Al5B3C6 (Cm) / the RPA on formation and cohesion (on r2SCAN's orbitals) / ΔEf^RPA: -0.10 eV per atom / E_coh (RPA): 5.49 eV per atom
Co2B (I4/mcm) / DFT-r2SCAN / net spin moment: 0.9 Bohr magnetons per atom; vs measured: saturation moment per atom = 0.507 μB (printed per 3d atom)
Ge5Te3 (C2/m) / r2SCAN+rVV10 / theoretical density: 5.30 g/cm3 / decomposition energy ΔEd (compound minus competing phases): 45 meV per atom / cohesive energy: 3.48 eV per atom / total DOS at the Fermi energy: 0.04 per eV per atom
PrCoSnH2 (P6_3/mmc) / DFT-r2SCAN (remark: not an altermagnet) / current spin polarization along the optimal direction: 0.00 % / largest altermagnetic band splitting: 0.00 eV / average altermagnetic spin splitting: 0.000 eV
Y2CoVN4 (P-1), no spin / DFT-r2SCAN / ΔEf: -1.2 eV per atom
NbVN2 (P63/mmc) / DFT-r2SCAN / shear modulus G: 190 GPa / Young's modulus E: 468 GPa
Cu8GeSi3O16 (C222) / r2SCAN+U / incompressibility: 118 GPa
In3N (P-3m1) / DFT-r2SCAN / theoretical electronic band gap: 0.0 eV
Mn4Si7 (P-4c2), ISPIN = 1 / DFT-r2SCAN / theoretical density: 5.20 g/cm3 / cohesive energy: 4.16 eV per atom / total DOS at the Fermi energy: 0.849 per eV per atom; vs measured: Mn4Si7 (tetragonal Mn4Si7 type, P-4c2): density = 5.186 g/cm³
CuMnFeO4 (P4_122) / DFT-r2SCAN / atomic volume: 11 Å³ per atom
CrVF8 (C2/m) / r2SCAN+U+rVV10 / atomic volume: 12 Å³ per atom
TeF4 (P4_1) / r2SCAN+rVV10 / theoretical density: 3.26 g/cm3 / decomposition energy ΔEd (compound minus competing phases): 53 meV per atom / cohesive energy: 3.43 eV per atom; vs measured: TeF4 (orthorhombic, P212121): density = 4.22 g/cm³ (single crystal, pycnometry)
SbSe3 (P-1) / DFT-r2SCAN / ΔEf: -0.2 eV per atom
Ga2Se (P-3m1) / r2SCAN+rVV10 / net spin moment: 0.0 Bohr magnetons per atom
Mg2Ti(CN2)N2 (Pm) / r2SCAN+rVV10 / theoretical density: 3.37 g/cm3 / decomposition energy ΔEd (compound minus competing phases): 70 meV per atom / cohesive energy: 5.57 eV per atom
CuTa2O6 (P2_1/c) / DFT-r2SCAN / ΔEf: -2.5 eV per atom
Gd3Al5O12 (P-3m1) / DFT-r2SCAN / ΔEf: -3.3 eV per atom
FeMoO4 (Pnc2) / r2SCAN+U / net spin moment: 0.0 Bohr magnetons per atom
NaSrNb3Te3O18 (P-3m1) / DFT-r2SCAN / net spin moment: 0.0 Bohr magnetons per atom
SrMn3O4 (Pnma) / r2SCAN+U / ΔEf: -2.2 eV per atom
Mn2Co3Ge(11-23) (R-3m) / DFT-r2SCAN / E_vac − EF: 4.3 eV
InSn (P6/mmm) / r2SCAN+rVV10 / ΔEf: 0.0 eV per atom
TiC10 (Cmmm) / DFT-r2SCAN / incompressibility: 200 GPa
TiW3Fe4 (Im-3m) / DFT-r2SCAN / site magnetic moment (max.): 2.09 μ_B / volume magnetization μ0M: 0.67 T / absolute spin polarisation at the Fermi level: 46 % / FM stabilisation energy against the most favourable competing order: 22 meV per magnetic atom